Simulation summary

SrPtAs (P$\bar{6}$m2, no. 187), (11$\bar{2}$0)-oriented surface, 4.3 Å thin film
functional: r²SCAN+SOC
remark: doubtful: it includes the strain energy of another functional's geometry
surface energy γ: 0.85 J/m²

TiNbMo$_4$Ru$_2$ (R$\bar{3}$m, no. 166), (11$\bar{2}$0)-oriented surface, 6.6 Å thin film
functional: HSE06
remark: doubtful: it includes the strain energy of another functional's geometry
surface energy γ: 2.71 J/m²

ThTlTe$_2$Br (P2$_1$/m, no. 11), (010)-oriented surface, 6.7 Å thin film
functional: PET-OMat-S (machine-learned potential)
surface energy γ: 0.28 J/m²

MnRhTe (F$\bar{4}$3m, no. 216), (110)-oriented surface, 8.6 Å thin film
functional: HSEsol
remark: doubtful: it includes the strain energy of another functional's geometry
surface energy γ: 1.07 J/m²